Computed values

Crystal  Symmetry  Theory  Result
Li2MoO6Te  P2_1/c  DFT-r2SCAN  hole mass 13° off the bc-plane normal 1.1 m₀; valence-band hole effective mass at an angle of 13° to c 1.9 m₀; m*h,b 7.0 m₀
BaAlB4O8(OH)·H2O  C2/c  DFT-r2SCAN  valence-band hole effective mass at an angle of 2° to a 8.2 m₀; m*h,b 18 m₀; effective mass of holes at 2° to the ab-plane normal 47 m₀
K3AgO2  Ibam  DFT-r2SCAN  hole mass parallel to the c-axis 4.4 m₀; effective mass of holes in the a direction 15 m₀; m*h,b 18 m₀
Au2NiF8  C2  r2SCAN+U+rVV10  hole mass parallel to the c-axis 3.9 m₀; m*h,b 18 m₀; hole effective mass perpendicular to the bc plane 46 m₀
AgKCl4  C2/c  r2SCAN+rVV10  m*h,b 1.9 m₀; valence-band hole effective mass at an angle of 4° to c 3.5 m₀; hole mass 4° off the bc-plane normal 14 m₀
CdCa2BaCl8  P2/m  r2SCAN+rVV10  mh* at 4° from [101] 3.2 m₀; m*h,b 14 m₀; mh* at 5° from [10−1] 18 m₀
C7H7NO3S  P-1  r2SCAN+rVV10  mh* at 18° from [1−10] 2.9 m₀; mh* at 4° from [111] 7.5 m₀; mh* at 17° from [01−1] 12 m₀
pentavanadium octasulfide  C2/m  DFT-r2SCAN  hole mass 20° off the bc-plane normal 0.69 m₀; m*h,b 1.5 m₀; valence-band hole effective mass at an angle of 20° to c 2.4 m₀
Ni2CrTi3P6O24  R3  r2SCAN+U  hole mass parallel to the c-axis 38 m₀
AlCdCsF6  Imma  DFT-r2SCAN  m*h,b 1.3 m₀; effective mass of holes in the a direction 10 m₀; hole mass parallel to the c-axis 27 m₀
Sr2SiSe2S2  P2_1/m  r2SCAN+rVV10  m*h,b 0.41 m₀; effective mass of holes at 7° to the ab-plane normal 1.3 m₀; valence-band hole effective mass at an angle of 7° to a 2.1 m₀
MnBaSe2  P2_1/c  r2SCAN+rVV10  valence-band hole effective mass at an angle of 3° to c 0.47 m₀; hole mass 3° off the bc-plane normal 3.7 m₀; m*h,b 4.2 m₀
TaBa3NaS6  R-3c  r2SCAN+rVV10  mh (∥ ab) 2.9 m₀; hole mass parallel to the c-axis 1.6 m₀
C7H4AsF7N4S3  P-1  r2SCAN+rVV10  mh* at 12° from [1−10] 2.5 m₀; mh* along [110] 5.0 m₀
CaLa4Si3O13  P63  DFT-r2SCAN  mh (∥ ab) 50 m₀; hole mass parallel to the c-axis 1.3 m₀
CuLuSrSe3  Cmcm  DFT-r2SCAN  effective mass of holes in the a direction 0.46 m₀; hole mass parallel to the c-axis 0.94 m₀; m*h,b 1.8 m₀
KPuO(AsO4)  C2/c  DFT-r2SCAN  hole mass parallel to the c-axis 2.0 m₀
Zn4Gd8Ba5O21  I4/m  DFT-r2SCAN  mh (∥ ab) 3.0 m₀; hole mass parallel to the c-axis 0.60 m₀
LaCs3I6  P4_2/m  r2SCAN+rVV10  mh (∥ ab) 9.7 m₀; hole mass parallel to the c-axis 11 m₀
V4O7F5  P1  r2SCAN+U  mh* along [1−10] 3.1 m₀
RbAg(SO4)2  P-1  DFT-r2SCAN  mh* at 9° from [110] 2.3 m₀; mh* at 13° from [1−1−1] 4.7 m₀; mh* at 17° from [1−11] 7.0 m₀
FeTa2F12  P-1  r2SCAN+U+rVV10  m*h,b 15 m₀
Er2SmRb3S6  C2/m  r2SCAN+rVV10  effective mass of holes in the a direction 0.64 m₀; m*h,b 0.65 m₀; mh* (⊥ ab plane) 4.4 m₀
Al4SiC4  P63mc  DFT-r2SCAN  mh (∥ ab) 1.7 m₀; hole mass parallel to the c-axis 21 m₀
AcTl2CsCl6  R3  r2SCAN+rVV10  mh (∥ ab) 2.2 m₀; hole mass parallel to the c-axis 5.4 m₀
NaCsP3  Fmmm  r2SCAN+rVV10  effective mass of holes in the a direction 0.46 m₀; m*h,b 0.48 m₀; hole mass parallel to the c-axis 1.1 m₀
Ba5Sb2OSe  P4/mmm  r2SCAN+rVV10  mh (∥ ab) 0.25 m₀; hole mass parallel to the c-axis 4.2 m₀
Bi2Eu2RbCs  P4mm  r2SCAN+rVV10  mh (∥ ab) 34 m₀
YSrBr5  P2_1/m  r2SCAN+rVV10  hole mass 19° off the bc-plane normal 1.4 m₀; valence-band hole effective mass at an angle of 19° to c 9.5 m₀; m*h,b 11 m₀
C9H7NS  P2_12_12_1  r2SCAN+rVV10  m*h,b 9.3 m₀; hole mass parallel to the c-axis 37 m₀
SrGeS2  Pmc2_1  DFT-r2SCAN  effective mass of holes in the a direction 0.44 m₀; m*h,b 0.75 m₀; hole mass parallel to the c-axis 1.0 m₀
GaBa3O4F  I4/mcm  DFT-r2SCAN  mh (∥ ab) 7.1 m₀; hole mass parallel to the c-axis 2.9 m₀